DFT results

Task: estimate the PBEsol on rescaled r2SCAN geometries result for interstitial N in Ag in Fm-3m (under 1 bar each of NH3 and H2, if no compound forms) (remark: the same calculation in r2SCAN missed its lab check on heats of solution).
Answer: log10 of the solubility in N atoms per host atom (100 °C) -50.0, log10 of the solubility in N atoms per host atom (400 °C) -27.0 and log10 of the solubility in N atoms per host atom (800 °C) -16.1

Q: What does RPBE on rescaled r2SCAN geometries give for interstitial N in Re in P63/mmc (under 1 bar each of NH3 and H2, if no compound forms) (remark: the same calculation in r2SCAN missed its lab check on heats of solution)?
A: The log10 of the solubility in N atoms per host atom (100 °C) is -15.2, the log10 of the solubility in N atoms per host atom (400 °C) is -8.0 and the log10 of the solubility in N atoms per host atom (800 °C) is -4.4.